formula, symmetry, system, method, remark, result
orthorhombic Na1 P2 S6 Sc1, Fdd2, at 300 K, DFT-r2SCAN, -, frequency ω at which the normalized cumulative κL reaches 50% 35 cm-1; frequency ω at which the normalized cumulative κL reaches 90% 96 cm-1
orthorhombic F4 Sr1 Zn1, Cmc21, -, DFT-r2SCAN, without LO-TO splitting, ω_max(Γ) 482 cm-1
gamma′-trinickel aluminide, -, -, DFT-r2SCAN, -, vib. free energy (50 K) 43 meV atom⁻¹; vib. free energy (100 K) 41 meV atom⁻¹; vib. free energy (200 K) 30 meV atom⁻¹; vib. free energy (298 K) 8 meV atom⁻¹; vib. free energy (600 K) -98 meV atom⁻¹; vib. free energy (1000 K) -298 meV atom⁻¹
orthorhombic P3 Tc1, Pnma, -, HSE06+SOC, -, undoped electrical conductivity over relaxation time along the a axis at 600 K 0.0010 ×10¹⁸ per Ω m s; undoped electrical conductivity over relaxation time along the a axis at 900 K 0.031 ×10¹⁸ per Ω m s; intrinsic electrical conductivity in the b direction divided by the relaxation time at 600 K 0.00061 ×10¹⁸ per Ω m s; intrinsic electrical conductivity in the b direction divided by the relaxation time at 900 K 0.032 ×10¹⁸ per Ω m s; intrinsic electrical conductivity in the c direction divided by the relaxation time at 600 K 0.0012 ×10¹⁸ per Ω m s; intrinsic electrical conductivity in the c direction divided by the relaxation time at 900 K 0.043 ×10¹⁸ per Ω m s